Computed values

We ran r2SCAN+U on Co3TeO8 in P63mc and found that its phonon free energy F_ph(50 K) is 83 meV per atom, its phonon free energy F_ph(100 K) is 83 meV per atom, its phonon free energy F_ph(200 K) is 78 meV per atom, its phonon free energy F_ph(298 K) is 67 meV per atom, its phonon free energy F_ph(600 K) is 3 meV per atom and its phonon free energy F_ph(1000 K) is -137 meV per atom.
We ran DFT (r2SCAN) on Ba3Sr4O7 in Immm (at 300 K) and found that its median heat-carrier MFP is 10 nm, its median speed of heat-carrying phonons is 2.5 km s⁻¹ and its median relaxation time τ of the heat carriers is 4.1 ps.
We ran r2SCAN+rVV10 on antimonselite (Sb2Se3) and found that its ω_max is 231 cm⁻¹, its average phonon frequency ⟨ω⟩ is 116 cm⁻¹, its Θ_D from the first moment of the phonon DOS is 222 K, its largest frequency gap in the phonon band structure is 0 cm⁻¹, its zero-point energy is 21.5 meV per atom and its specific isochoric heat capacity c_v at T = 298 K is 0.252 J g⁻¹ K⁻¹. As measured, it has a Debye temperature of 240 K (80 K).
We ran hybrid DFT (HSE06) on conduction-band electrons in trigonal Ho2O2S in P-3m1 and found that its 600 K Seebeck coefficient when doped to 1e+18 carriers per cubic centimeter is -596 uV/K, its 600 K Seebeck coefficient when doped to 1e+19 carriers per cubic centimeter is -398 uV/K, its 600 K Seebeck coefficient when doped to 1e+20 carriers per cubic centimeter is -212 uV/K and its 600 K Seebeck coefficient when doped to 1e+21 carriers per cubic centimeter is -78 uV/K.